Simulation summary

r²SCAN-D4//ωB97X-D3(BJ) run on vapor-phase elimination of atomic Cl from CuCl(C2H4) to give Cu(C2H4) (remark: not checked against measurements) finished: bond dissociation energy D_0 = 5.35 eV
CCSD(T)//ωB97X-D3(BJ) run on the gas-phase dissociation IrCl2Br → IrClBr + Cl (remark: not checked against measurements) finished: bond dissociation energy D_0 = 2.48 eV
ωB97M-V//ωB97X-D3(BJ) run on the gas-phase dissociation CH2NH2 → NH2 + CH2, parent molecule: aminomethyl radical (remark: not checked against measurements) finished: bond dissociation energy D_0 = 4.40 eV
r²SCAN-D4//ωB97X-D3(BJ) run on the gas-phase dissociation HfCl4(thf) → HfCl3(thf) + Cl, thf: tetrahydrofuran (remark: not checked against measurements) finished: bond dissociation energy D_0 = 5.16 eV
ωB97M-V//ωB97X-D3(BJ) run on the gas-phase dissociation Co(CO)(NO)(PF3) → Co(NO)(PF3) + CO (remark: not checked against measurements; spin-contaminated) finished: bond dissociation energy D_0 = 1.33 eV
r²SCAN-D4//ωB97X-D3(BJ) run on the gas-phase dissociation AgS → Ag + S (remark: not checked against measurements) finished: bond dissociation energy D_0 = 2.44 eV
ωB97M-V//ωB97X-D3(BJ) run on vapor-phase elimination of atomic Cl from Mg(SiH3)Cl to give Mg(SiH3) (remark: not checked against measurements) finished: bond dissociation energy D_0 = 4.90 eV
B2GP-PLYP-D3(BJ)//ωB97X-D3(BJ) run on gas-phase dissociation i-C3F7 → CF3CF + CF3, parent molecule: heptafluoroisopropyl radical (remark: not checked against measurements) finished: bond dissociation energy D_0 = 3.75 eV